DFT results

At the transition-state theory on r2SCAN+rVV10 level, the reaction [C6H5S]* + HfCp(NMe2)3 → NMe2* + [C6H5S]Hf(C5H5)(NMe2)2 (HfCp(NMe2)3 = (cyclopentadienyl)tris(dimethylamido)hafnium) at a full inhibitor layer of benzenethiol (bound by PhSH + OH* → C6H5S* + H2O; 4.2 per nm²), less one molecule per cell, on amorphous HfO2 with 6.7×10¹⁴ OH/cm² (at a gas pressure of 10 Pa, in a 1.19 nm² simulation cell) (remark: not checked against measurements; from a constrained structure, not a true saddle; one patch of a glass that a learned potential made; with estimated vibrations) shows a log10 of the prefactor of the reaction from the adsorbed state in s⁻¹ (250 °C) of 8.1 and a log10 of the rate constant of the reaction from the adsorbed state in s⁻¹ (250 °C) of -7.5.

At the transition-state theory on r2SCAN+rVV10 level, the reaction N-H* + MoO2Cl2 → N-MoO2Cl* + HCl at a full inhibitor layer of benzotriazole (bound by benzotriazole + NH2* → C6H4N3* + NH3; 3.4 per nm²) on a-Si3N4 with 4.3 NH2/nm² and 4.3 NH/nm² (at a gas pressure of 10 Pa, in a 1.16 nm² simulation cell) (remark: not checked against measurements; a higher saddle may lie on the way; an unconfirmed saddle; its edge-sharing tetrahedra may be unusually reactive; one patch of a glass that a learned potential made; the slab has a lower form; with estimated vibrations) shows a log10 of the prefactor of the reaction from the adsorbed state in s⁻¹ (400 °C) of 13.2 and a log10 of the rate constant of the reaction from the adsorbed state in s⁻¹ (400 °C) of -0.1.

According to transition-state theory on r2SCAN+rVV10, the reaction HfCp2Me2 → Hf(C5H5)2Me* + Me* (HfCp2Me2 = bis(cyclopentadienyl)dimethylhafnium) at a full inhibitor layer of pyridine (bound by pyridine → C5H4N* + ½ H2; 4.7 per nm²), less one molecule per cell, on W (110), bare (at a gas pressure of 10 Pa, in a 1.48 nm² simulation cell) (remark: not checked against measurements; an unconfirmed saddle; with estimated vibrations) has a log10 of the prefactor of the reaction from the adsorbed state in s⁻¹ (250 °C) of 10.0 and a log10 of the rate constant of the reaction from the adsorbed state in s⁻¹ (250 °C) of -9.2.

At the transition-state theory on r2SCAN+rVV10 level, the reaction HfCl4 → HfCl3* + Cl* (opening one of the surface's Si-O bonds) on amorphous SiO2 with 4.1 F per nm² (1.45 nm² cell, gas at 10 Pa) (remark: this method missed its lab check on sticking probabilities; one patch of a glass that a learned potential made; the slab has a lower form; with estimated vibrations) shows a log10 of the prefactor of the reaction from the adsorbed state in s⁻¹ (250 °C) of 12.2 and a log10 of the rate constant of the reaction from the adsorbed state in s⁻¹ (250 °C) of 0.8.

At the transition-state theory on r2SCAN+rVV10 level, the reaction [C2H3O2]* + Ru(tmm)(CO)3 → [C2H3O2]Ru(tmm)(CO)2* + CO (Ru(tmm)(CO)3 = tricarbonyl(trimethylenemethane)ruthenium) at a full inhibitor layer of acetic acid (bound by AcOH → C2H3O2* + ½ H2; 7.6 per nm²), less one molecule per cell, on Ru (0001), bare (at a gas pressure of 10 Pa, in a 1.57 nm² simulation cell) (remark: not checked against measurements; an unconfirmed saddle; with estimated vibrations) shows a log10 of the prefactor of the reaction from the adsorbed state in s⁻¹ (250 °C) of 12.5 and a log10 of the rate constant of the reaction from the adsorbed state in s⁻¹ (250 °C) of -10.3.